DFT results

According to RPBE//rev-vdW-DF2, H₂O on the COD-covered Ru(0001) surface (1.3 COD nm⁻²) (1.59 nm² cell, cod: 1,5-cyclooctadiene) (remark: the same calculation in rev-vdW-DF2 missed its lab check on clean surfaces; the clean surface's cell may differ in width) has a coverage-induced change in adsorption energy from the clean surface (positive if weaker) of 0.10 eV.
At the r²SCAN on r²SCAN+rVV10 geometries level, a Cl atom (in CH3Cl2Si; bonded to Si; accepting an H bond from O) of reacted SiMeCl3 (split into CH3Cl2Si (on Hf and O) and Cl (on Hf)) on hydroxylated (1̄11) face of monoclinic-phase HfO₂ bearing 2.3 terminal and 2.3 bridging OH groups per square nanometer (θ = 0.76 nm⁻²) (remark: other products may be lower) shows a Bader charge on Cl in the ground state of -0.76 e, a Bader charge of Cl with the core hole (hole charge included) of 0.02 e and a number of electrons gained by the adsorbate on core-hole formation from Bader analysis, which overestimates the charge transfer of 0.14.
At the rev-vdW-DF2 level, an ordered monolayer of the phosphonic acid C4H11O3P (R-PO(OH)2 → RPO3H* + H*, R = butyl, H* on a surface anion) on adsorbate-free rutile-type SnO₂(110) (remark: this kind of calculation missed its lab check; sensitive to the slab's thickness; at one density or more, not every molecule is bonded to the surface; at one density or more, protons moved, so the layer isn't quite the equation's product; at one density or more, a proton has passed between the heads, so the equation gives their average form) shows a packing density with the lowest energy per molecule among 2.33, 3.11 and 4.66 of 2.33 molecules/nm².
At the PBE0-D3(BJ) on r²SCAN+rVV10 geometries level, the reaction Si-H + H2S → Si-SH + H2 of one molecule with one Si-H bond in amorphous SiC:H with a hydrogen content of 42 at.% (simulation cell Si₄₀C₄₄H₆₀) (3 typical bonds, averaged) (remark: the same calculation in r2SCAN+rVV10 missed its lab check on reaction energies; the glass is a bond-switching model) shows a ΔE_rxn (vs. free molecule + empty glass, by-product removed to the gas phase, negative = favourable) of 0.23 eV.
At the PBEsol ΔSCF on r²SCAN+rVV10 geometries level, a surface Cu atom (bonded to H and 8 Cu; level with the adsorbate-free surface's top heavy atom; one of 4 alike) beside reacted HBr (split into Br (on Cu) and H (on Cu)) on clean Cu(100) surface (θ = 0.99 nm⁻²) (remark: other products may be lower) shows a BE(Cu 2p3/2) relative to the Fermi edge with single-line experimental calibration of 932.64 eV and a Cu 2p3/2 BE shift from the substrate signal of -0.17 eV.
According to r2SCAN, an O atom (bonded to 1 In and 3 Zn; 3.53 Å from the defect) at an O vacancy holding one H (charge -1; as H on metal; the missing O was bonded to 1 In and 2 Zn; nearest metals Zn at 1.6 Å, Zn at 1.8 Å, In at 1.8 Å, In at 2.8 Å and Zn at 2.8 Å) in amorphous In-Ga-Zn oxide (In:Ga:Zn = 1:1:4) (remark: such values missed their lab check; a learned potential made the glass; metals trap two of the electrons, and in HSE06 such forms are almost never as stable as charge +1; the sign means little, as η is near 1) has a ¹⁷O C_Q of -2.22 MHz and an asymmetry ηQ of the quadrupole coupling tensor of 0.92.
At the r²SCAN with a full core hole level, an O atom (neighbours Ga at 1.84 Å (which has 4 O), Ga at 1.93 Å (6 O), Ga at 1.93 Å (5 O); 3.26 Å from the defect) at an O vacancy (charge 0; the missing O was bonded to 1 In and 3 Ga; nearest metals Ga at 1.3 Å, In at 2.2 Å, Ga at 2.4 Å, Ga at 3.0 Å and In at 3.5 Å) in amorphous In-Ga mixed oxide with a molar In-to-Ga ratio of 1:5 (1 eV broadening applied, energy calibrant: measured ZnO peak) (remark: such values missed their lab check; a learned potential made the glass) shows an O K-edge onset energy (σ = 0.25 Mb) of 532.63 eV, a centroid energy of the O K-edge absorption spectrum between 528 and 548 eV of 538.96 eV, an O K-edge XAS peak position (1st of 3 peaks) of 535.0 eV, an O K-edge absorption peak energy (2nd of 3 peaks) of 536.6 eV and a hν at O K-edge XAS peak 3 of 3 of 542.2 eV.
According to PBE0-D3(BJ)//ωB97X-D3(BJ), Rh(hfac)(CO)₂ + Si₂H₆ → Rh(SiH₃)₂(hfac)(CO)₂ (gas phase, oxidative addition) (hfac: hexafluoroacetylacetonate) (remark: the same calculation in ωB97M-V missed its lab check on activation energies) has a H(TS) − H(separated reactants) at 298 K on the singlet (S = 0) surface of 65.2 kJ/mol.
According to ωB97M-V with measured sublimation enthalpies and rev-vdW-DF2's formation energy of the solid, MoCl₅(g) + (3/2) Si₃H₈(g) = MoSi₂(s) + (5/2) SiCl₂(g) + 6 H₂(g) (remark: this method missed its lab check) has a ΔH_298K for the reaction of -3.68 eV.
According to r2SCAN, an interstitial Be atom (Beᵢ) in cubic Y₂O₃ (in the lowest-energy configuration along its migration path) (remark: a rival form or path lies close; not checked against measurements) has a relaxation volume at charge +2, Fermi level at the top of the valence band of 7.5 Å3 and a relaxation volume (charge state +2, electron reservoir at the CBM) of 16.2 Å3.
At the r²SCAN+rVV10 level, the band of the Si-O stretch of OH bonded to Si (mixed with the motion of the slab's own bonds; Si-O stretch of O bonded to Mo and Si; the lower in wavenumber of 2 such; 5 modes per cell) at the reacting site after the step O-H* + O-MoCl4* → (O)2MoCl3* + HCl (earlier: MoCl5 binds at O-H and loses Cl as HCl) on amorphous SiO₂ surface carrying 4.1 × 10¹⁴ OH/cm² (A_cell = 1.5 nm²) (remark: not checked against measurements; one small patch, and a learned potential made the glass; the product may have lower forms) shows a per-cell infrared absorption intensity for light polarized normal to the surface of 13 km/mol.
According to HSE06 (partly with r²SCAN force constants) + T-matrix, an interstitial Na atom (Naᵢ) in c-Si (defect charge of +1) (remark: not checked against measurements) has a lowest resonance frequency of phonon scattering from scattering phase shifts, sharp and broad resonances alike of 7.2 THz.